## Re2RuB2 (P4/mbm), W at the Re position (W_Re), 25% W substitution
r²SCAN results
density of states N(E) averaged over approximately EF ± 0.4 eV: 0.506 states/eV per atom

## MgPb4SnS6 (110) (P2/m), slab thickness = 10.8 Å
GGA-PBE results
mean nearest-neighbour distance: 2.692 Å
distance between the top and bottom atomic planes of the slab: 9.218 Å
shortest interatomic distance: 2.512 Å

## delafossite LaCuO2 (11-20), slab thickness = 7.7 Å
HSE results
theoretical minimum direct energy gap: 3.494 eV

## LiSi2N3, (110) film, film thickness ~9 Å, plane indexed on the ordered lattice
r²SCAN results
ionization energy: 5.74 eV